DFT results

Crystal & System & Method & Remark & C–Si distance in the transition state, breaking bond [Å] & ν_imag of the transition state (magnitude, slab frozen) [1/cm] & net Bader charge of the adsorbate at the transition state [e] & ZPE correction to the forward barrier [eV] \\
\hline
reaction SiH3CH3* → CH3* + SiH3* on Si-terminated TaSi2(10-12) precovered with 7.9 CH3 per nm² & 1.53 nm² cell & rev-vdW-DF2 & the layer has a lower arrangement that the search missed; the barrier may be too high, as the path starts above the reactants' lowest state; the surface itself rearranges; counts from the reactant's rearranged layer; the top may be too high, as its layer is in a higher form than the reactant's; further bonds break past the saddle & 2.22 & 248 & -0.64 & -0.04 \\